Computed values

When the C–O complex (C_Si–O_C) in 4H-CSi (P63mc) (4H polytype, charge +1, spin 1/2, on the hexagonal site of C and the quasi-cubic site of Si, about Cs symmetry, nucleus: Si with 4 C at 1.88 to 1.93 Å, 3.04 Å from the atom with the most spin, mean of 2 alike) is calculated with hybrid DFT (HSE06) (remark: the isotropic part lacks core polarization), the eigenvalue of A(²⁹Si) closest to zero is -21.4 MHz, the ²⁹Si A-tensor principal component of second-largest magnitude is -22.3 MHz and the largest-magnitude principal value of the ²⁹Si hyperfine tensor is -28.0 MHz.